Benchmark for Ni7Zn6Ge2 (Fd-3m)

### Density
| source | value | notes |
|---|---|---|
| r2SCAN | 8.58 g/cm³ | calculated |
| experiment | 8.35 g/cm³ | filled Ni2Ti type, X-ray density, X-ray diffraction |

### Lattice constant a
| source | value | notes |
|---|---|---|
| PBE | 11.51 Å | calculated |
| experiment | 11.469 Å | filled Ni2Ti type, X-ray diffraction |